[ωB97M-V//ωB97X-D3(BJ)] gas-phase abstraction Rh(acac)(cod) + CH3 → Rh(CH3C(O)CHC(CH2)O)(cod) + CH4, acac: acetylacetonate, cod: 1,5-cyclooctadiene (remark: this method missed its lab check on transition metals' reaction enthalpies): reaction enthalpy at 298 K = -43.1 kJ/mol, Gibbs energy of reaction at 100 °C and 1 bar = -40.8 kJ/mol, Gibbs energy of reaction at 200 °C and 1 bar = -40.3 kJ/mol, Gibbs energy of reaction at 300 °C and 1 bar = -39.8 kJ/mol, Gibbs energy of reaction at 400 °C and 1 bar = -39.3 kJ/mol
[HISS + transition-state theory with a kT/h prefactor] O vacancy near the amorphous HfO2/amorphous SiO2 interface (model 2), 1.8 Å into the amorphous HfO2 from interface 1, total charge 0, reaction: among the atoms of the O vacancy + H2, a step that breaks Hf-O, Hf-O, Hf-H, Hf-H, Hf-O and Hf-O and forms Hf-H, Hf-H, Hf-O and Hf-H (remark: one path at one site in one model; a more direct path may be much lower; not checked against measurements): log10 of the zero-point-corrected forward rate per second (at 125 °C) = 6.2, log10 of the zero-point-corrected forward rate per second (at 400 °C) = 9.2, log10 of the zero-point-corrected reverse rate per second (at 125 °C) = -4.3, log10 of the zero-point-corrected reverse rate per second (at 400 °C) = 3.0
[BEEF-vdW on rev-vdW-DF2 geometries] uncovered (110) surface of TiO2 with the rutile structure, ordered monolayer of the sulfonic acid C8H18O3S (R-SO3H → RSO3* + H*, R = octyl, H* on a surface anion) (remark: not checked against measurements; sensitive to the slab's thickness; a small difference, which magnifies errors; at one density or more, not every molecule is bonded to the surface; at one density or more, protons moved, so the layer isn't quite the equation's product): reaction energy per added molecule (on going from 3.49 to 5.23 per nm², negative if favourable) = -0.9 eV
[rev-vdW-DF2] reaction AlCpI2* → AlCpI* + I* on Al/Rh-terminated RhAl(110) (remark: this method missed its lab check): energy of the transition state relative to the gas-phase reactant = -3.04 eV
[r2SCAN] ZnSe (F-43m) at a substitutional I doping level of 6.9×10²⁰ cm⁻³ (Se-site dopant fraction x = 3.12%), periodically repeated neutral dopants, lattice constants fixed at the undoped r2SCAN values, no SOC (remark: not checked against measurements): Fermi level above the conduction band edge (undoped host with as many electrons in rigid bands) = 1.164 eV, density of states at the Fermi level (undoped host with as many electrons in rigid bands) = 1.9e+21 per eV per cm³
[harmonic transition-state theory on RPBE//rev-vdW-DF2] conversion of adsorbed CH3CH2I to adsorbed C2H5 plus adsorbed iodine on Ru(0001) covered beforehand by 1.3 DMBD per nm², 1.59 nm² cell, dmbd: 2,3-dimethylbutadiene (remark: any barrier to entering the layer is left out; further bonds break past the saddle): log10 of the reaction probability per collision from the gas (300 °C, if the layer doesn't block it) = -2.7
[PBEsol] α-cristobalite SiO2(101) slab bearing 4.9 single silanols (≡Si-OH) per square nanometer of surface, band of the Si-O stretch of O bonded to Hf and Si (mixed with the Hf-O stretch of O bonded to Hf and Si; one mode per cell) at the reacting site after the step Hf-O-H* + TiCl4 → Hf-O-TiCl3* + HCl (earlier: HfCl4 binds at O-H and loses Cl as HCl, then H2O replaces the grafted group's Cl with OH, releasing HCl (three times)), 1.6 nm² surface cell (remark: the product may have lower forms): mean length of the stretching bonds = 1.628 Å
[r2SCAN] glassy InGaZnO4, O atom (bonded to 1 In, 1 Ga and 2 Zn; 3.64 Å from the defect) at an O vacancy with one H 2.3 Å away (charge +1; as H on metal; the missing O was bonded to 1 In, 1 Ga and 2 Zn; the metals nearest to the vacant site are Ga at 2.0 Å, Zn at 2.2 Å, Zn at 2.4 Å, In at 3.0 Å and Ga at 3.1 Å) (remark: such values missed their lab check; a learned potential made the glass): quadrupole coupling C_Q of ¹⁷O = 3.13 MHz, field-gradient asymmetry η = 0.11
[PBEsol on r2SCAN geometries] an extra Ti atom in hydrogenated amorphous silicon carbonitride (SiCN:H) with 21% H, mean over cells' lowest sites (remark: not checked against measurements; the glass is a bond-switching model; the guest binds to a flaw of the glass in some cells; inside a band): transition level above valence band (+4/+2) = -0.62 eV
[r2SCAN+rVV10] 4H-SiC(0001) surface with each topmost Si atom terminated by one OH group, band of the Mo-O stretch of O bonded to Mo (mixed with the bend of OH bonded to Si; one mode per cell) at the reacting site after the step O-H* + MoO2Cl2 → O-MoO2Cl* + HCl, 1.0 nm² surface cell (remark: an idealized termination; the product may have lower forms): harmonic wavenumber = 976 cm-1, harmonic wavenumber with D in place of H = 974 cm-1
[r2SCAN + one-dimensional multiphonon theory with HSE06 coupling] cubic gallium arsenide, O-vacancy pair (O_As–V_As), net spin moment: 1 μB for charge -1, 0 μB for charge -2, metastable defect configuration for charge -1 (remark: one charge is never the lowest (negative U); the same atoms are lower as another defect; one vibration describes it poorly; the carrier changes its orbital on the way; such values missed their lab check badly, and real capture can be far faster): direct multiphonon capture cross-section at 300 K (electron capture at charge -1) = 1.8e-17 cm²
[detailed balance with unit sticking on optB88-vdW//rev-vdW-DF2] W(110) with adsorbed ZnCl2 (remark: the same calculation in rev-vdW-DF2 missed its lab check on binding energies; some starts fell apart, so it may be short-lived): log10 of the desorption rate constant in s⁻¹ (200 °C) = -7.9, log10 of the desorption rate constant in s⁻¹ (300 °C) = -3.9, log10 of the desorption rate constant in s⁻¹ (400 °C) = -1.2
[PBEsol on r2SCAN geometries] extra Cs atom in porous organosilicate glass (SiCOH) with two methyl groups to three Si, Fermi energy at midgap (remark: not checked against measurements; the glass is a bond-switching model): most stable charge state = 1 e
[PBEsol on r2SCAN geometries] vanadium nitride (P-6m2), vacancy-mediated Fe diffusion, N-substitutional, in a pair with V_N, rich limits at Δμ_i = 0 or zero vacancy formation energy, whichever is reached first, without other compounds (remark: the same calculation in r2SCAN missed its lab check; an upper bound; diffusion in real samples may be far faster): activation energy of diffusion with equilibrium vacancies (V-rich) = 3.02 eV, activation energy of diffusion with equilibrium vacancies (N-rich) = 5.77 eV
[PBEsol] vacancy-compensated Ca-doped Pca2₁ ZrO2, Ca on 6.25% of cation sites and vacancies on 3.12% of O sites, ε_biax = +2%, (001) film, one Zr30Ca2O62 SQS, monodomain, axes: 1 long, 3 along P (P = 0 in fluorite) (remark: not checked against measurements; the polar phase is strongly distorted): piezoelectric constant e31 = -0.45 C/m², piezoelectric constant e32 = -2.84 C/m², piezoelectric constant e15 = -0.10 C/m², piezoelectric constant e24 = 1.07 C/m²
[TASK] an O vacancy with added N near the interface of Al2O3 on As-terminated In0.5Ga0.5As(001), 1.0 Å into the amorphous Al2O3 from interface 1, the upper As-terminated (001) face of In0.5Ga0.5As against Al2O3 (remark: one site in one model; one charge is only metastable; the same calculation in HSE06 missed its lab check): transition level above valence band of In0.5Ga0.5As (+1/0) = -0.17 eV, transition level above valence band of In0.5Ga0.5As (+1/-1) = -0.29 eV, transition level above valence band of In0.5Ga0.5As (0/-1) = -0.41 eV
[B3LYP-D4/C-PCM] first intermediate along the reaction coordinate for breaking the Si-N bond of Si(OH)3-NHSiH3 (a cluster representing silicon nitride) with OH⁻ in aqueous medium, 4 further explicit waters, etchant at 1 mol/L, associative path; at this point: adduct: Si-N distance (bond to the leaving group) = 1.760 Å
[rev-vdW-DF2] gaseous Co(C6H12N3S2)3 (C6H12N3S2 has SMILES CN(C)C(=S)N=C([S-])N(C)C), from the crystal with space group Pca21, 4 formula units per primitive cell: lowest harmonic wavenumber = 9 cm-1
[G0W0@ωB97X-D3(BJ)//ωB97X-D3(BJ)] gaseous Ru(acac)2(CO), name: bis(acetylacetonato)(carbonyl)ruthenium (remark: not checked against measurements): binding energy of occupied level 31 (counted from the highest, with levels of like energy grouped) = 23.8 eV, binding energy of occupied level 32 (counted from the highest, with levels of like energy grouped) = 24.5 eV, binding energy of occupied level 33 (counted from the highest, with levels of like energy grouped) = 31.3 eV, binding energy of occupied level 34 (counted from the highest, with levels of like energy grouped) = 33.7 eV
[CCSD(T)//ωB97X-D3(BJ)] the gas-phase dissociative ionization e⁻ + SiCl2(py) → SiCl(py) + Cl⁺ + 2 e⁻, py: pyridine (remark: not checked against measurements): thermochemical threshold energy at 0 K = 17.02 eV
[r2SCAN] cuprous oxide (Pn-3m), Zn-vacancy pair (Zn_Cu–V_O), lowest-energy configuration for each charge state (remark: not checked against measurements): relaxation volume (charge -1, Fermi level at the valence band top) = -14.0 Å³, relaxation volume (charge -1, Fermi level at the conduction band bottom) = -16.9 Å³, slope of the formation energy with tensile biaxial strain in the (001) plane (charge -1, Fermi level at the valence band top, minimum over orientations) = 25 meV/%, slope of the formation energy with tensile biaxial strain in the (001) plane (charge -1, Fermi level at the valence band top, maximum over orientations) = 32 meV/%, slope of the formation energy with tensile strain under uniaxial stress along [110] (charge -1, Fermi level at the valence band top, minimum over orientations) = -1 meV/%, slope of the formation energy with tensile strain under uniaxial stress along [110] (charge -1, Fermi level at the valence band top, maximum over orientations) = 14 meV/%
[HSE06 ΔSCF on r2SCAN geometries] amorphous In-Ga oxide (In:Ga = 1:2), O atom (neighbours Ga at 1.87 Å (which has 4 O), Ga at 2.02 Å (3 O), In at 2.10 Å (5 O), In at 2.34 Å (6 O); 2.65 Å from the defect) at an O vacancy holding two H (charge 0; as two H on metals; the missing O was bonded to 2 Ga; nearest metals Ga at 1.7 Å, Ga at 1.9 Å, Ga at 2.6 Å, In at 3.4 Å and In at 3.5 Å) (remark: not checked against measurements; a learned potential made the glass; includes a lasting rearrangement of the glass): core-level O 1s binding-energy shift (relative to its element's mean in the defect-free film) = 0.60 eV
[optB86b-vdW on r2SCAN geometries] Ni2Al3 (P-3m1), Cr on Ni's site, rich limits set by the pure elements or spontaneous vacancies, ignoring other compounds (remark: not checked against measurements): solution energy (Ni-rich, Cr from bulk Cr) = 2.59 eV, solution energy (Al-rich, Cr from bulk Cr) = 1.04 eV
[harmonic transition-state theory on r2SCAN+rVV10//rev-vdW-DF2] the reaction Rh(CH2CHCHCH2)(Cp)* + O* → Rh(cyclo[CCHCHCHCH])(CH2CHCHCH2)* + OH* on Rh(211) (remark: the same calculation in rev-vdW-DF2 missed its lab check on barriers; an adsorbate's ring lies on the surface, and has nearly left its metal; DFT didn't follow the whole path; the slab's lower magnetic state isn't used): log10 of the backward rate constant in s⁻¹ (300 °C, per site at unit coverages) = -11.0